DFT results

Task: estimate the rev-vdW-DF2 result for ThLaSbS (R3m, #160).
Answer: formation energy -1.58 eV atom⁻¹

Task: estimate the DFT-r2SCAN result for CuSe (copper monoselenide) (P-3m1, #164).
Answer: formation energy -0.20 eV atom⁻¹
When CuSe (P63/mmc) is measured, the formation enthalpy is -39.5 kJ/mol, or -0.205 eV/atom (298 K).

Q: What does r2SCAN+rVV10 give for ZrAlTe (P4/nmm, #129)?
A: The formation energy is -0.70 eV atom⁻¹.

Task: estimate the DFT-HSE06 result for Si7P8 (P21/m).
Answer: formation energy -0.16 eV atom⁻¹

Task: estimate the DFT-HSE06 result for CuKCs2SiTe4 (P212121, #19) (NM calculation).
Answer: formation energy -0.78 eV atom⁻¹

Q: What does r2SCAN+U give for V3IrO9 (C2/c, #15)?
A: The formation energy is -2.03 eV atom⁻¹.

Task: estimate the DFT-r2SCAN result for Zn3Mn (P63/mmc, #194).
Answer: formation energy -0.10 eV atom⁻¹

Task: estimate the r2SCAN+rVV10 result for B4O3N2 (P21/m, #11).
Answer: formation energy -2.02 eV atom⁻¹

Q: What does r2SCANh give for Ti2ZrZn3N6 (Cc, #9)?
A: The formation energy is -1.10 eV atom⁻¹.

Q: What does DFT-r2SCAN give for NiZr3O (Cmcm, #63)?
A: The formation energy is -1.40 eV atom⁻¹.

Q: What does DFT-r2SCAN give for InZnON (Pca21, #29)?
A: The formation energy is -0.83 eV atom⁻¹.

Q: What does DFT-r2SCAN give for Hf4Cr3Ag2Si3O24 (C2, #5)?
A: The formation energy is -2.59 eV atom⁻¹.

Task: estimate the DFT-r2SCAN result for Cu7S3Cl4 (Cm, #8).
Answer: formation energy -0.48 eV atom⁻¹

Q: What does r2SCAN+rVV10 give for HgIBr (mercury(II) bromide iodide) (Cmc21, #36)?
A: The formation energy is -0.43 eV atom⁻¹.

Task: estimate the r2SCAN+rVV10 result for Li3TaMo2Os2Ir4 (P-3m1).
Answer: formation energy -0.27 eV atom⁻¹

Task: estimate the DFT-r2SCAN result for Mn2Co (P-3m1).
Answer: formation energy -0.05 eV atom⁻¹

Q: What does r2SCAN+rVV10 give for Ge2SeS (P21/m, #11)?
A: The formation energy is -0.24 eV atom⁻¹.

Q: What does r2SCAN+rVV10 give for NF3 (nitrogen(III) fluoride) (R-3, #148)?
A: The formation energy is -0.57 eV atom⁻¹.

Task: estimate the DFT-r2SCAN result for Rb12BaSn5I12 (P3m1).
Answer: formation energy -1.42 eV atom⁻¹

Task: estimate the r2SCAN+U result for NiTa2O6 (nickel tantalate) (P321, #150).
Answer: formation energy -2.79 eV atom⁻¹

Q: What does DFT-r2SCAN give for Ir3B2 (R-3c)?
A: The formation energy is -0.07 eV atom⁻¹.

Q: What does DFT-r2SCAN give for Li2Rh2H3 (Cmmm)?
A: The formation energy is -0.29 eV atom⁻¹.

Q: What does DFT-r2SCAN give for HgSi32C32 (P-3m1, #164)?
A: The formation energy is -0.26 eV atom⁻¹.

Q: What does rev-vdW-DF2 give for As2Se (C2/m, #12)?
A: The formation energy is 0.01 eV atom⁻¹.